Computed values

At the DFT (r2SCAN) level, NaGaOS (Pmc2_1) shows a volumetric mass density of 3.19 g/cm³ and an energy relative to competing phases of -14 meV atom⁻¹.

According to r²SCAN+rVV10, CsZnCrSe3 (Cmcm) (remark: the magnetic order is undecided) has a magnetic moment per atom of 0.5 Bohr magnetons per atom.

According to DFT (r2SCAN), AgHTe (P213) has a magnetic moment per atom of 0.0 Bohr magnetons per atom.

According to DFT (r2SCAN), δ-Ni2Al3 has a volumetric mass density of 4.87 g/cm³, an energy relative to competing phases of -25 meV atom⁻¹, a cohesive energy of 4.66 eV atom⁻¹ and a N(E_F) of 0.23 per eV per atom. In experiments on it, the density is 4.9 g/cm³.